First-principles data

According to binary-encounter-Bethe (BEB) theory on G0W0 levels//ωB97X-D3(BJ), gaseous Li(O2CH) (name: (formato)lithium) (remark: not checked against measurements) has a total electron-impact ionization cross section at 100 eV of 7.00 Å², a total electron-impact ionization cross section at 200 eV of 5.87 Å², a total electron-impact ionization cross section at 500 eV of 3.62 Å² and a total electron-impact ionization cross section at 1000 eV of 2.24 Å².
According to binary-encounter-Bethe (BEB) theory on G0W0 levels//ωB97X-D3(BJ), gaseous HO2 (name: hydroperoxyl radical) (remark: not checked against measurements) has a total electron-impact ionization cross section at 100 eV of 3.58 Å², a total electron-impact ionization cross section at 200 eV of 3.16 Å², a total electron-impact ionization cross section at 500 eV of 2.02 Å² and a total electron-impact ionization cross section at 1000 eV of 1.27 Å².
At the binary-encounter-Bethe (BEB) theory on G0W0 levels//ωB97X-D3(BJ) level, gaseous BCl2I (name: dichloroiodoborane) (remark: not checked against measurements) shows a total electron-impact ionization cross section at 100 eV of 12.7 Å², a total electron-impact ionization cross section at 200 eV of 9.56 Å², a total electron-impact ionization cross section at 500 eV of 5.36 Å² and a total electron-impact ionization cross section at 1000 eV of 3.19 Å².
At the binary-encounter-Bethe (BEB) theory on G0W0 levels//ωB97X-D3(BJ) level, gaseous CHBr3 (name: tribromomethane) (remark: not checked against measurements) shows a total electron-impact ionization cross section at 100 eV of 14.0 Å², a total electron-impact ionization cross section at 200 eV of 10.5 Å², a total electron-impact ionization cross section at 500 eV of 5.88 Å² and a total electron-impact ionization cross section at 1000 eV of 3.49 Å².
According to binary-encounter-Bethe (BEB) theory on G0W0 levels//ωB97X-D3(BJ), gaseous AlH2(OSiH3) (name: dihydrido(siloxo)aluminium) (remark: not checked against measurements) has a total electron-impact ionization cross section at 100 eV of 9.03 Å², a total electron-impact ionization cross section at 200 eV of 6.96 Å², a total electron-impact ionization cross section at 500 eV of 3.99 Å² and a total electron-impact ionization cross section at 1000 eV of 2.39 Å².